First-principles data

We ran r²SCAN on the Se1 Te5 Zn6(100) surface (C2) (slab thickness = 6.4 Å) and found that its electron affinity is 3.6 eV.
When the (0001) surface of beta-Sn3N4 (P63/m) (3.4 Å film) is calculated with LDA (remark: doubtful: the cells may differ in a second way, such as a distortion that only some of them made, so their differences needn't come from the stated change), the electron affinity is 4.9 eV.
We ran LDA on the In2 N1 P1(11-20) surface (P3m1) (slab thickness = 7.8 Å) and found that its electron affinity is 4.9 eV.
We ran LDA on the C2 Si1 Zr1(11-20) surface (R3m) (slab thickness = 8.2 Å) and found that its electron affinity is 3.3 eV.
When the (010) surface of HfZrO4 (Pc) (10.1 Å film) is calculated with GGA-PBEsol, the electron affinity is 3.6 eV.
When the Al2 Ga1 In1 Sb4(010) surface (Cm) (slab thickness = 8.8 Å) is calculated with GGA-PBEsol, the electron affinity is 4.1 eV.
When the Be1 O2 Zn1(110) surface (I-42d) (slab thickness = 7.6 Å) is calculated with GGA-PBE, the electron affinity is 3.6 eV.
When a (111)-oriented surface of diamond (C) (6.2 Å thick hydrogen-passivated film) is calculated with PW91, the electron affinity is 1.0 eV.